First-principles data

* trigonal MgGe2Br6 (P-3m1), substitutional gallium impurity at the germanium site (Ga_{Ge}), 1 in 8: rVV10 unit cell dimension a 3.982 Å, unit-cell edge length c 18.95 Å, ⟨d_NN⟩ (dopant site, 6-fold coordination) 2.821 Å, change in cell volume per atom -0.340 %
* triclinic Bi3SbAsO4Cl (P1): PBE unit cell dimension a 3.902 Å, lattice constant b 6.733 Å, unit-cell edge length c 7.992 Å, ρ_calc 7.800 g cm⁻³, average nearest-neighbor distance ⟨d_NN⟩ 2.360 Å, average distance between As and its 4 nearest neighbours 2.973 Å
* monoclinic ordered Al0.25Ga0.75N (Cm): PBE unit cell dimension a 11.77 Å, lattice constant b 3.196 Å, unit-cell edge length c 5.533 Å, ρ_calc 5.280 g cm⁻³, average nearest-neighbor distance ⟨d_NN⟩ 1.937 Å, β (conventional cell) 118.0 °
* orthorhombic NaAlSTe (Pmm2), substitutional arsenic impurity at the tellurium site (As_{Te}), 1 in 8: r2SCAN unit cell dimension a 3.811 Å, lattice constant b 4.169 Å, unit-cell edge length c 6.950 Å, ⟨d_NN⟩ (dopant site, 2-fold coordination) 2.433 Å, change in cell volume per atom -1.745 %